{"formula": "monoclinic InGa2AsS3", "sg": "Cm, monoclinic", "xc": "GGA-PBEsol", "energy of formation [eV/atom]": -0.52}
{"formula": "rhombohedral Rh3InSrBaO8", "sg": "R3m, rhombohedral", "xc": "MS2", "remark": "doubtful: it includes the strain energy of another functional's geometry", "energy of formation [eV/atom]": -1.52}
{"formula": "hexagonal GaW4GeC2", "sg": "P-6m2, hexagonal", "xc": "PET-OMat-S (machine-learned potential)", "energy of formation [eV/atom]": 0.10}
{"formula": "tetragonal NiNb", "sg": "P4/mmm, tetragonal", "experiment": "NiNb (phase not stated): formation enthalpy -45.2 kJ/mol, or -0.234 eV/atom", "xc": "TPSS", "energy of formation [eV/atom]": -0.15}
{"formula": "K2MoOF5", "sg": "I4mm", "xc": "HSE", "energy of formation [eV/atom]": -2.74}
{"formula": "orthorhombic HfGe", "sg": "Cmcm, orthorhombic", "xc": "MS-B86bl", "energy of formation [eV/atom]": -0.69}
{"formula": "Cs2ThBr5I", "sg": "I4mm", "xc": "MACE-MPA-0 (machine-learned potential)", "energy of formation [eV/atom]": -1.96}
{"formula": "orthorhombic AlZn2BaGe", "sg": "Imm2, orthorhombic", "xc": "HSE", "remark": "doubtful: it includes the strain energy of another functional's geometry", "energy of formation [eV/atom]": -0.36}
{"formula": "rhombohedral ordered Mg0.4Zn0.6O", "sg": "R3m, rhombohedral", "xc": "GGA-PBEsol", "energy of formation [eV/atom]": -1.93}
{"formula": "Ti3Au2", "sg": "I4/mmm", "xc": "SevenNet-l3i5 (machine-learned potential)", "remark": "doubtful: it relaxed to a cell whose proportions differ from the given one's by over 8%", "energy of formation [eV/atom]": -0.38}
{"formula": "hexagonal Au3Ta", "sg": "P-6m2, hexagonal", "xc": "r²SCAN", "energy of formation [eV/atom]": -0.02}
{"formula": "TaNbC2", "sg": "P-6", "xc": "GGA-PBEsol", "energy of formation [eV/atom]": -0.11}